Relaxed structures from a DFT study of interstitial O near the interface of Al2O3 on GaN(0001)

They can include metastable forms and reference structures, such as a clean host or a free molecule. Learned potentials proposed many of the starting structures, and made any amorphous part.

A periodic cell (Al52Ga75H4N75O80, charge -2), relaxed in r2SCAN:
286
Lattice="11.4785 0 0 -0.4415 11.47 0 -0.3313 -0.3754 23.6772" pbc="T T T"
N 8.773 2.468 0.137
N 5.649 3.249 0.084
N 2.558 3.979 0.085
N 7.888 5.512 0.083
N 0.803 10.058 0.073
N 6.554 0.177 0.242
N 0.357 1.682 0.201
N 10.963 4.8 0.177
N 4.745 6.265 0.17
N 6.967 8.558 0.159
N 3.914 9.365 0.2
N 1.694 7.049 0.263
N 10.052 7.831 0.301
N 9.163 10.891 0.294
Ga 5.171 1.499 0.663
Ga 2.19 2.18 0.703
Ga 7.384 3.749 0.701
Ga 4.341 4.457 0.75
Ga 2.558 10.636 0.733
Ga 10.502 3.01 0.78
Ga 1.262 5.22 0.79
Ga 9.586 6.013 0.834
Ga 6.556 6.747 0.764
Ga 3.492 7.572 0.814
Ga 0.35 8.338 0.847
Ga 5.676 9.835 0.822
Ga 10.981 11.328 0.792
Ga 8.312 0.742 0.85
Ga 8.69 9.084 0.883
N 5.199 1.436 2.685
N 2.127 2.198 2.688
N 10.524 2.97 2.739
N 7.426 3.734 2.716
N 4.318 4.496 2.736
N 1.247 5.259 2.749
N 6.539 6.789 2.741
N 2.551 10.622 2.717
N 10.966 11.373 2.745
N 8.302 0.695 2.787
N 9.628 6.021 2.786
N 3.447 7.565 2.763
N 0.365 8.323 2.786
N 8.734 9.091 2.815
N 5.661 9.857 2.769
Ga 3.449 0.933 3.343
Ga 5.656 3.215 3.322
Ga 6.519 0.188 3.368
Ga 0.372 1.694 3.361
Ga 8.747 2.485 3.38
Ga 2.565 3.973 3.362
Ga 10.962 4.75 3.389
Ga 7.852 5.505 3.371
Ga 4.772 6.274 3.359
Ga 1.688 7.037 3.394
Ga 10.069 7.807 3.4
Ga 6.965 8.568 3.402
Ga 3.879 9.359 3.366
Ga 0.81 10.11 3.398
Ga 9.191 10.885 3.395
N 6.53 0.18 5.324
N 3.434 0.934 5.311
N 0.358 1.689 5.325
N 8.755 2.467 5.341
N 5.654 3.224 5.299
N 2.548 3.98 5.329
N 7.859 5.52 5.328
N 4.769 6.292 5.32
N 1.674 7.039 5.348
N 3.877 9.355 5.326
N 0.794 10.103 5.349
N 9.195 10.878 5.349
N 10.955 4.747 5.35
N 10.072 7.808 5.352
N 6.976 8.587 5.351
Ga 5.197 1.448 5.945
Ga 4.325 4.498 5.922
Ga -0.078 -0.087 5.993
Ga 8.299 0.678 5.964
Ga 2.115 2.198 5.976
Ga 10.522 2.96 5.983
Ga 7.416 3.736 5.95
Ga 1.236 5.258 5.992
Ga 9.622 6.022 5.97
Ga 6.539 6.796 5.954
Ga 3.442 7.566 5.953
Ga 0.356 8.319 5.988
Ga 8.754 9.09 5.977
Ga 5.644 9.868 5.958
Ga 2.555 10.628 5.973
N -0.068 -0.098 7.95
N 8.3 0.665 7.917
N 5.182 1.45 7.895
N 2.102 2.199 7.938
N 10.528 2.949 7.945
N 7.423 3.739 7.903
N 4.318 4.512 7.869
N 9.617 6.02 7.921
N 6.548 6.814 7.9
N 3.432 7.573 7.903
N 0.354 8.31 7.941
N 8.772 9.086 7.927
N 5.638 9.88 7.906
N 2.541 10.628 7.922
N 1.224 5.259 7.964
Ga 8.744 2.45 8.54
Ga 5.64 3.236 8.499
Ga 2.578 3.977 8.545
Ga 4.774 6.298 8.49
Ga 6.983 8.616 8.52
Ga 3.87 9.362 8.54
Ga 6.517 0.201 8.555
Ga 3.429 0.932 8.583
Ga 0.357 1.666 8.634
Ga 10.912 4.747 8.584
Ga 7.851 5.528 8.559
Ga 1.683 7.056 8.581
Ga 10.075 7.786 8.593
Ga 0.798 10.08 8.609
Ga 9.2 10.875 8.579
N 5.633 3.262 10.419
N 4.785 6.32 10.41
N 6.989 8.668 10.448
N 6.49 0.249 10.499
N 3.403 0.929 10.533
N 8.741 2.451 10.474
N 2.603 3.977 10.503
N 7.822 5.537 10.518
N 10.078 7.753 10.543
N 3.857 9.376 10.477
N 9.217 10.879 10.521
N 0.349 1.633 10.627
N 10.88 4.743 10.553
N 1.699 7.033 10.562
N 0.808 10.018 10.565
Ga 7.393 3.723 11.043
Ga 1.228 5.218 11.009
Ga 10.475 2.928 11.145
Ga 4.378 4.558 11.077
Ga 6.515 6.868 11.073
Ga 3.492 7.587 11.088
Ga 8.773 9.103 11.104
Ga 5.634 9.924 11.069
Ga 8.283 0.667 11.172
Ga 5.153 1.528 11.163
Ga 2.13 2.216 11.215
Ga 2.54 10.614 11.201
Ga 9.542 6.02 11.289
Ga 0.344 8.245 11.27
Ga -0.511 11.263 11.29
H 8.316 0.603 12.702
O 1.099 5.041 12.833
O 6.589 7.383 12.83
O 4.794 1.965 12.915
O 7.302 3.384 12.857
O 4.746 4.791 12.917
O 3.879 7.51 12.882
O 9.063 8.94 12.922
O 5.327 9.999 12.88
O 1.835 2.48 13.04
O 10.371 3.018 13.062
O 9.052 6.126 13.135
O -0.254 10.666 13.058
O 2.539 10.838 13.073
O 0.233 7.863 13.173
Al 8.14 7.649 13.688
Al 5.582 3.323 13.751
Al 0.483 3.604 13.797
Al 5.299 8.377 13.814
Al 8.697 2.906 13.878
Al 4.003 6.077 13.933
Al 4.135 10.881 13.944
Al 0.821 6.378 13.951
Al 10.555 9.191 14.089
Al 1.091 11.195 14.279
Al 2.816 2.436 14.552
O 8.601 1.327 14.725
O -0.29 5.214 14.817
O 2.406 6.242 14.765
Al 9.36 5.736 14.939
O 6.959 8.615 14.854
O 5.463 0.495 14.999
O 0.291 0.875 14.995
O 4.121 3.602 15.007
O 5.086 6.867 15.04
O 4.23 9.406 14.96
O 9.68 7.629 15.105
O 2.976 0.76 15.18
O 6.652 2.984 15.201
O 8.976 4.01 15.167
O 9.401 10.223 15.192
Al 10.067 0.475 15.336
O 0.676 9.73 15.264
O 1.344 3.171 15.354
Al 6.969 1.172 15.578
O 7.533 5.954 15.579
Al 7.94 9.624 15.965
Al 6.495 7.302 16.125
Al 7.468 4.231 16.27
Al 4.434 0.866 16.524
Al 0.534 1.908 16.539
Al 2.377 6.53 16.526
O 7.195 11.08 16.53
Al -0.177 4.967 16.647
Al 4.034 9.156 16.654
Al 4.339 3.977 16.763
O 2.504 8.273 16.836
O 10.277 1.236 16.881
O 9.716 5.798 16.914
O 0.734 6.374 16.955
Al 0.971 9.291 16.952
Al 9.647 7.589 17.073
O 7.973 8.237 17.078
O 6.102 1.451 17.179
O 3.76 2.396 17.298
O 5.946 4.581 17.312
O 5.31 8.065 17.33
O -0.23 3.39 17.371
O 3.34 5.339 17.353
O 3.949 10.751 17.424
O 10.769 8.931 17.459
O 8.475 3.801 17.75
O 1.55 1.172 17.783
Al 9.612 2.471 17.965
Al 7.105 0.386 18.058
O 1.512 9.928 18.561
O 8.452 1.19 18.723
Al 9.108 5.301 18.699
Al 2.792 2.204 18.816
O 2.043 3.878 19.042
O 9.724 7.153 18.963
Al 5.939 4.686 19.138
Al 5.065 7.706 19.056
Al 10.31 9.378 19.145
O 5.889 10.789 19.223
Al 2.949 5.354 19.329
Al 4.067 10.66 19.337
Al 1.458 0.145 19.38
O 10.767 4.901 19.411
O 4.682 6.047 19.431
O 1.706 6.692 19.447
O 3.731 8.826 19.402
O 8.676 10.105 19.357
O -0.669 11.08 19.409
O 10.415 2.26 19.547
O 3.447 0.594 19.578
Al 0.387 3.287 19.648
Al 9.8 0.553 19.686
O 4.926 3.37 19.659
O 7.572 5.215 19.712
Al 1.925 8.483 19.666
Al -0.162 6.618 19.778
O 6.488 8.117 19.94
Al 7.101 9.711 19.871
O 1.475 1.856 20.145
O 0.092 8.49 20.105
O 1.22 11.02 21.223
O 3.074 5.062 21.261
O 3.997 10.603 21.327
O 9.302 0.634 21.436
O 6.773 2.091 21.386
Al 5.288 2.974 21.398
O 0.57 3.805 21.428
O 10.761 6.341 21.542
O 2.05 8.537 21.508
Al 3.183 0.495 21.585
O 8.979 3.893 21.632
O 5.845 4.804 21.619
O 7.237 9.767 21.645
O 3.606 2.292 21.663
Al 7.612 5.147 21.652
O 8.012 6.937 21.74
Al 2.291 3.532 21.838
O 4.827 7.639 21.759
O 10.023 9.262 21.775
Al 0.5 9.513 21.799
Al 8.38 2.159 21.919
Al 6.617 8.076 21.883
Al 10.605 4.586 21.977
Al 4.471 5.878 21.963
Al 3.657 9.001 22.011
Al 9.621 7.537 22.142
Al 8.766 10.481 22.146
H 6.251 -0.224 22.897
H 0.02 1.287 22.855
H 1.368 6.708 22.919
N 3.11 0.51 23.659

A periodic cell (Al52Ga75H4N75O80, charge -2), relaxed in r2SCAN:
286
Lattice="11.4785 0 0 -0.4415 11.47 0 -0.3313 -0.3754 23.6772" pbc="T T T"
N 5.674 3.243 0.045
N 2.577 3.945 0.024
N 10.974 4.782 0.004
N 0.809 10.044 0.031
N 8.795 2.459 0.139
N 7.895 5.504 0.075
N 6.561 0.169 0.228
N 0.363 1.664 0.182
N 4.765 6.257 0.196
N 1.707 7.041 0.244
N 6.969 8.55 0.16
N 3.917 9.358 0.185
N 10.05 7.83 0.323
N 9.169 10.872 0.292
Ga 5.169 1.478 0.627
Ga 2.176 2.178 0.687
Ga 10.536 3.03 0.72
Ga 7.417 3.738 0.703
Ga 4.331 4.445 0.727
Ga 1.247 5.197 0.678
Ga 2.559 10.632 0.7
Ga 8.325 0.735 0.838
Ga 9.635 5.973 0.77
Ga 6.574 6.741 0.775
Ga 3.492 7.565 0.808
Ga 0.362 8.324 0.831
Ga 5.675 9.829 0.81
Ga 10.99 11.32 0.768
Ga 8.688 9.075 0.894
N 5.2 1.432 2.655
N 2.132 2.192 2.676
N 10.535 2.969 2.704
N 7.428 3.725 2.705
N 4.324 4.481 2.713
N 1.25 5.247 2.686
N 9.643 6.003 2.748
N 6.55 6.781 2.745
N 2.555 10.618 2.692
N 10.973 11.364 2.729
N 8.307 0.687 2.777
N 3.454 7.557 2.757
N 0.373 8.317 2.773
N 8.736 9.084 2.821
N 5.662 9.851 2.761
Ga 3.451 0.929 3.326
Ga 0.374 1.69 3.338
Ga 5.659 3.206 3.312
Ga 2.561 3.971 3.333
Ga 4.778 6.262 3.344
Ga 6.523 0.184 3.352
Ga 8.764 2.481 3.356
Ga 10.978 4.741 3.361
Ga 7.871 5.497 3.354
Ga 1.689 7.017 3.365
Ga 10.076 7.79 3.376
Ga 6.966 8.564 3.401
Ga 3.879 9.354 3.354
Ga 0.815 10.104 3.384
Ga 9.2 10.88 3.385
N 6.531 0.177 5.314
N 3.436 0.928 5.3
N 0.361 1.684 5.312
N 8.76 2.463 5.325
N 5.656 3.217 5.291
N 2.551 3.977 5.311
N 10.961 4.74 5.333
N 7.865 5.513 5.316
N 4.771 6.282 5.311
N 1.676 7.028 5.331
N 10.075 7.799 5.338
N 3.876 9.35 5.318
N 0.797 10.098 5.34
N 9.2 10.875 5.343
N 6.976 8.582 5.351
Ga 5.197 1.442 5.94
Ga 7.421 3.73 5.939
Ga 4.324 4.49 5.915
Ga 6.541 6.787 5.944
Ga 3.442 7.558 5.939
Ga 5.643 9.865 5.948
Ga -0.072 -0.09 5.985
Ga 8.303 0.676 5.95
Ga 2.116 2.195 5.963
Ga 10.527 2.956 5.972
Ga 1.239 5.25 5.981
Ga 9.629 6.014 5.957
Ga 0.359 8.311 5.973
Ga 8.759 9.084 5.964
Ga 2.555 10.623 5.966
N -0.064 -0.099 7.949
N 8.303 0.665 7.908
N 5.18 1.446 7.894
N 2.102 2.196 7.934
N 10.528 2.946 7.941
N 7.421 3.733 7.898
N 4.316 4.505 7.869
N 9.617 6.014 7.914
N 6.546 6.807 7.895
N 3.432 7.568 7.899
N 0.356 8.308 7.935
N 8.773 9.085 7.92
N 5.636 9.875 7.899
N 2.538 10.625 7.921
N 1.224 5.252 7.961
Ga 6.52 0.196 8.542
Ga 8.745 2.447 8.539
Ga 5.64 3.231 8.5
Ga 4.773 6.292 8.488
Ga 6.983 8.613 8.507
Ga 3.868 9.36 8.536
Ga 3.426 0.928 8.585
Ga 0.358 1.666 8.635
Ga 2.576 3.971 8.55
Ga 10.911 4.742 8.581
Ga 7.85 5.522 8.553
Ga 1.681 7.049 8.573
Ga 10.074 7.782 8.58
Ga 0.797 10.078 8.615
Ga 9.203 10.876 8.572
N 5.629 3.256 10.428
N 4.782 6.314 10.416
N 6.989 8.668 10.439
N 6.496 0.243 10.485
N 3.397 0.928 10.542
N 8.74 2.451 10.478
N 2.598 3.971 10.519
N 7.815 5.533 10.517
N 10.071 7.752 10.534
N 3.851 9.377 10.478
N 9.222 10.887 10.518
N 0.349 1.639 10.637
N 10.873 4.742 10.557
N 1.695 7.025 10.558
N 0.803 10.018 10.583
Ga 1.22 5.214 11.02
Ga 7.391 3.718 11.054
Ga 4.375 4.553 11.085
Ga 6.514 6.873 11.069
Ga 3.487 7.587 11.079
Ga 8.775 9.111 11.086
Ga 5.632 9.925 11.062
Ga 8.282 0.665 11.175
Ga 5.16 1.51 11.153
Ga 2.124 2.212 11.24
Ga 10.471 2.929 11.158
Ga 2.538 10.616 11.225
Ga 9.533 6.023 11.281
Ga 0.338 8.236 11.261
Ga -0.51 11.273 11.307
H 8.303 0.598 12.707
O 1.075 5.038 12.849
O 6.577 7.409 12.825
O 4.845 1.871 12.93
O 7.3 3.377 12.871
O 4.724 4.752 12.947
O 3.869 7.519 12.878
O 9.07 8.977 12.911
O 5.317 10.023 12.873
O 1.815 2.461 13.083
O 10.369 3.017 13.088
O 9.022 6.149 13.127
O -0.259 10.736 13.101
O 2.541 10.864 13.103
O 0.217 7.859 13.161
Al 8.133 7.696 13.67
Al 5.572 3.268 13.764
Al 0.466 3.617 13.83
Al 5.281 8.408 13.81
Al 8.694 2.912 13.907
Al 4.009 6.089 13.919
Al 4.157 10.936 13.95
Al 0.816 6.389 13.962
Al 10.553 9.223 14.085
Al 1.102 11.166 14.339
Al 2.755 2.391 14.612
O 8.634 1.336 14.752
O -0.32 5.241 14.831
O 2.415 6.196 14.762
O 6.945 8.655 14.841
Al 9.314 5.761 14.922
O 4.094 3.508 15.031
O 5.077 6.887 15.034
O 4.237 9.442 14.969
O 5.514 0.485 15.054
O 9.63 7.65 15.089
O 0.37 0.799 15.234
O 6.656 2.978 15.214
O 8.959 4.039 15.188
O 0.686 9.632 15.215
O 9.406 10.259 15.207
O 3.003 0.736 15.26
Al 10.094 0.51 15.442
O 1.304 3.159 15.406
Al 7.015 1.184 15.627
O 7.51 5.964 15.611
Al 7.927 9.668 15.953
Al 6.485 7.333 16.117
Al 7.441 4.238 16.284
Al 2.378 6.489 16.525
Al 4.497 0.839 16.566
O 7.27 11.133 16.593
Al 0.506 2.015 16.713
Al -0.226 5.082 16.662
Al 4.051 9.158 16.665
Al 4.274 3.932 16.759
O 0.688 6.531 16.849
O 2.564 8.217 16.809
O 10.235 1.416 16.925
Al 0.958 9.12 16.885
O 9.678 5.88 16.973
Al 9.606 7.665 17.039
O 7.933 8.281 17.06
O 6.152 1.461 17.231
O 5.874 4.573 17.288
O 5.305 8.039 17.342
O 3.814 2.337 17.398
O 3.17 5.197 17.396
O 10.74 8.981 17.404
O -0.221 3.56 17.466
O 3.99 10.736 17.471
O 8.432 3.869 17.794
Al 7.183 0.435 18.134
Al 9.655 2.614 18.114
O 1.259 1.453 18.276
O 1.544 9.867 18.428
Al 8.98 5.424 18.707
O 8.492 1.293 18.824
O 9.676 7.371 18.968
Al 5.941 4.698 19.104
Al 5.051 7.66 19.066
Al 10.247 9.307 19.127
Al 3.703 2.346 19.213
Al 1.525 -0.051 19.284
O 8.646 10.161 19.319
O 5.907 10.829 19.259
O 2.392 3.566 19.395
Al 2.877 5.301 19.443
O 4.633 5.983 19.39
O 1.633 6.618 19.404
O 3.722 8.788 19.406
Al 4.097 10.632 19.411
O -0.649 11.008 19.389
O 3.425 0.592 19.55
O 10.552 2.213 19.631
O 10.434 5.057 19.621
Al 9.846 0.52 19.689
O 5.181 3.231 19.654
O 7.48 5.333 19.7
Al 1.929 8.434 19.657
Al 0.777 2.681 19.762
Al -0.243 6.674 19.815
O 6.471 8.121 19.932
Al 7.098 9.712 19.874
O 0.128 8.497 20.058
O 1.312 10.782 21.031
O 1.554 1.732 21.119
O 0.635 3.938 21.183
O 3.09 5.073 21.31
O 3.967 10.586 21.308
O 9.365 0.608 21.447
O 6.83 1.964 21.44
O 3.805 2.298 21.503
O 2.063 8.39 21.51
Al 2.997 0.575 21.575
Al 5.444 2.942 21.633
O 8.914 3.876 21.574
Al 10.587 4.61 21.588
O 5.848 4.776 21.628
O 10.82 6.447 21.59
O 7.257 9.751 21.642
Al 7.607 5.156 21.676
O 8.014 6.935 21.744
O 10.023 9.239 21.738
Al 2.279 3.421 21.751
O 4.839 7.613 21.751
Al 0.507 9.406 21.756
Al 8.44 2.13 21.922
Al 6.617 8.072 21.886
Al 4.475 5.862 22.006
Al 3.643 8.979 21.991
Al 8.786 10.465 22.146
Al 9.611 7.542 22.178
H 0.095 1.293 22.834
H 6.262 -0.228 22.882
H 1.386 6.726 22.9
N 3.092 0.518 23.619

A periodic cell (Al52Ga75H4N75O80), relaxed in r2SCAN:
286
Lattice="11.4785 0 0 -0.4415 11.47 0 -0.3313 -0.3754 23.6772" pbc="T T T"
N 8.725 2.442 0.133
N 2.52 3.994 0.072
N 10.944 4.757 0.139
N 7.845 5.468 0.059
N 0.751 9.998 0.137
N 6.52 0.161 0.242
N 0.317 1.663 0.24
N 4.732 6.266 0.185
N 6.94 8.543 0.16
N 3.877 9.363 0.176
N 1.663 7.033 0.272
N 9.136 10.878 0.292
N 10.005 7.772 0.354
Ga 5.144 1.476 0.681
Ga 2.137 2.184 0.7
Ga 7.341 3.717 0.703
Ga 2.508 10.609 0.742
Ga 10.464 2.981 0.79
Ga 4.303 4.459 0.757
Ga 1.214 5.21 0.817
Ga 9.552 5.95 0.844
Ga 6.547 6.735 0.783
Ga 3.459 7.57 0.824
Ga 5.644 9.816 0.831
Ga 10.945 11.308 0.832
Ga 8.285 0.715 0.865
Ga 0.302 8.289 0.903
Ga 8.664 9.072 0.901
N 5.165 1.428 2.668
N 2.1 2.188 2.676
N 10.485 2.955 2.742
N 7.38 3.711 2.697
N 4.292 4.479 2.721
N 6.517 6.773 2.743
N 2.52 10.611 2.71
N 8.27 0.677 2.792
N 1.213 5.242 2.758
N 9.593 5.985 2.787
N 3.417 7.553 2.762
N 0.33 8.295 2.821
N 8.703 9.076 2.824
N 5.627 9.841 2.767
N 10.932 11.354 2.771
Ga 3.413 0.921 3.349
Ga 5.622 3.201 3.341
Ga 6.489 0.171 3.374
Ga 0.34 1.68 3.368
Ga 8.71 2.467 3.388
Ga 2.537 3.958 3.37
Ga 10.928 4.727 3.409
Ga 7.818 5.479 3.383
Ga 4.746 6.263 3.363
Ga 1.661 7.018 3.416
Ga 10.028 7.779 3.416
Ga 6.935 8.556 3.416
Ga 3.849 9.348 3.378
Ga 0.778 10.091 3.413
Ga 9.158 10.868 3.418
N 6.501 0.169 5.324
N 3.409 0.921 5.308
N 0.333 1.678 5.327
N 8.723 2.455 5.343
N 5.628 3.21 5.301
N 2.528 3.968 5.329
N 7.829 5.501 5.332
N 4.745 6.279 5.317
N 3.851 9.345 5.329
N 10.928 4.734 5.359
N 1.652 7.024 5.358
N 10.04 7.792 5.362
N 6.947 8.576 5.358
N 0.769 10.089 5.356
N 9.164 10.867 5.363
Ga 4.304 4.488 5.931
Ga 8.269 0.667 5.976
Ga 5.171 1.434 5.953
Ga 2.09 2.185 5.978
Ga 10.493 2.947 5.987
Ga 7.389 3.723 5.967
Ga 1.211 5.244 5.998
Ga 9.593 6.007 5.981
Ga 6.514 6.785 5.962
Ga 3.419 7.555 5.958
Ga 0.327 8.304 5.995
Ga 8.725 9.078 5.99
Ga 5.618 9.86 5.97
Ga 2.529 10.615 5.979
Ga 10.933 11.37 5.996
N -0.092 -0.11 7.949
N 8.275 0.659 7.929
N 5.162 1.442 7.899
N 2.085 2.187 7.938
N 10.503 2.942 7.945
N 7.399 3.729 7.918
N 4.308 4.503 7.874
N 9.592 6.009 7.928
N 6.53 6.808 7.904
N 3.415 7.566 7.903
N 0.332 8.3 7.946
N 8.748 9.081 7.937
N 5.619 9.878 7.917
N 2.519 10.617 7.925
N 1.204 5.25 7.965
Ga 5.621 3.221 8.514
Ga 2.563 3.971 8.531
Ga 4.757 6.296 8.49
Ga 6.962 8.611 8.531
Ga 3.851 9.355 8.543
Ga 6.494 0.199 8.573
Ga 3.414 0.917 8.579
Ga 0.331 1.655 8.618
Ga 8.725 2.441 8.551
Ga 10.891 4.739 8.582
Ga 7.827 5.521 8.57
Ga 1.667 7.049 8.576
Ga 10.05 7.779 8.592
Ga 0.775 10.073 8.612
Ga 9.179 10.87 8.587
N 5.619 3.242 10.446
N 4.773 6.324 10.409
N 6.465 0.263 10.526
N 3.393 0.912 10.534
N 8.733 2.446 10.489
N 2.598 3.973 10.485
N 7.801 5.531 10.534
N 10.054 7.75 10.542
N 6.971 8.668 10.462
N 3.844 9.373 10.479
N 9.202 10.882 10.532
N 0.326 1.623 10.605
N 10.868 4.741 10.555
N 1.692 7.028 10.558
N 0.788 10.013 10.572
Ga 7.386 3.714 11.048
Ga 1.22 5.213 10.984
Ga 2.105 2.203 11.141
Ga 10.473 2.924 11.135
Ga 4.371 4.562 11.055
Ga 6.498 6.87 11.088
Ga 3.483 7.589 11.089
Ga 8.759 9.107 11.102
Ga 5.615 9.931 11.074
Ga 8.268 0.665 11.192
Ga 5.111 1.527 11.194
Ga 0.327 8.232 11.245
Ga 2.525 10.598 11.204
Ga 9.528 6.019 11.281
Ga -0.522 11.263 11.297
H 8.302 0.598 12.724
O 1.13 5.019 12.815
O 7.325 3.343 12.871
O 4.844 4.822 12.875
O 6.58 7.396 12.853
O 3.902 7.528 12.887
O 9.066 8.967 12.93
O 5.311 10.04 12.883
O 4.678 2.024 12.992
O 1.855 2.419 12.966
O 10.432 3.008 13.077
O 9.043 6.138 13.14
O 0.218 7.839 13.141
O -0.253 10.699 13.09
O 2.545 10.815 13.079
Al 5.641 3.362 13.746
Al 0.587 3.556 13.742
Al 8.141 7.673 13.68
Al 5.296 8.43 13.806
Al 8.766 2.925 13.875
Al 4.075 6.074 13.897
Al 0.869 6.379 13.905
Al 4.136 10.948 13.978
Al 10.567 9.196 14.073
Al 3.011 2.37 14.342
Al 1.135 11.092 14.296
O 8.699 1.358 14.74
O 2.463 6.202 14.713
O -0.241 5.277 14.836
O 4.158 3.687 14.944
Al 9.387 5.762 14.918
O 6.962 8.648 14.858
O 5.617 0.499 14.991
O 4.268 9.459 14.978
O 3.174 0.725 15.141
O 5.072 6.874 15.092
O 9.617 7.656 15.107
O 0.49 0.774 15.174
O 6.667 3.007 15.231
O 1.49 3.138 15.249
O 8.975 4.059 15.156
O 0.706 9.557 15.207
O 9.472 10.287 15.216
Al 10.209 0.546 15.359
Al 7.086 1.205 15.587
O 7.552 5.993 15.677
Al 7.988 9.667 15.917
Al 6.498 7.355 16.141
Al 7.479 4.26 16.271
Al 2.524 6.556 16.436
Al 4.576 0.886 16.484
Al 0.72 2.096 16.542
Al -0.064 5.217 16.63
O 7.31 11.121 16.554
O 10.398 1.638 16.739
Al 4.354 4.03 16.672
Al 4.119 9.219 16.667
O 0.796 6.749 16.765
O 2.688 8.245 16.833
Al 0.953 8.855 16.818
O 9.784 5.843 16.938
Al 9.554 7.61 17.062
O 7.946 8.334 17.104
O 6.221 1.469 17.212
O 3.904 2.426 17.228
O 5.928 4.591 17.336
O 3.204 5.249 17.39
O 5.346 8.102 17.373
O 10.732 8.874 17.415
O 0.219 3.715 17.468
O 4.037 10.803 17.46
O 8.525 3.837 17.757
O 1.634 1.478 17.962
Al 9.554 2.457 18.009
Al 7.198 0.373 18.074
O 1.515 9.817 18.401
O 8.575 1.157 18.742
Al 9.067 5.353 18.704
Al 1.579 0.038 18.931
Al 3.375 2.377 18.911
O 9.633 7.16 18.989
Al 10.353 9.441 19.04
O -0.594 11.144 19.044
Al 5.056 7.723 19.08
Al 5.891 4.679 19.155
O 5.976 10.792 19.247
Al 0.362 3.532 19.347
O 10.621 2.253 19.441
O 2.193 3.701 19.376
O 10.722 4.976 19.442
Al 2.912 5.38 19.376
O 4.634 6.047 19.401
Al 4.159 10.703 19.358
O 3.517 0.672 19.519
O 1.629 6.704 19.456
O 3.732 8.87 19.461
O 8.779 10.132 19.499
O 4.852 3.31 19.647
Al 1.898 8.521 19.649
Al 9.953 0.555 19.723
O 7.528 5.183 19.712
Al -0.268 6.699 19.839
Al 7.17 9.675 19.879
O 6.496 8.103 19.95
O 0.035 8.54 20.095
O 1.694 0.204 20.812
O 6.735 2.114 21.347
O 0.549 3.654 21.298
O 3.016 5.203 21.307
O 4.002 10.686 21.326
O 9.308 0.648 21.42
Al 5.261 2.99 21.55
O 1.969 8.854 21.452
O 0.557 -0.274 21.578
O 3.482 2.367 21.567
O 8.961 3.848 21.59
O 5.777 4.803 21.562
O 10.746 6.309 21.579
Al 3.278 0.575 21.671
Al 7.577 5.105 21.658
O 7.953 6.887 21.749
O 4.783 7.675 21.739
O 7.21 9.768 21.653
Al 8.341 2.131 21.927
Al 2.243 3.675 21.851
Al 10.607 4.498 21.933
Al 6.597 8.079 21.898
O 9.927 9.139 21.858
Al 0.288 9.441 21.895
Al 4.454 5.927 22.007
Al 3.634 9.063 21.997
Al 8.753 10.469 22.14
Al 9.546 7.444 22.215
H 6.237 -0.246 22.899
H -0.027 1.198 22.898
H 1.306 6.673 22.929
N 3.065 0.5 23.62
N 5.257 2.857 23.672
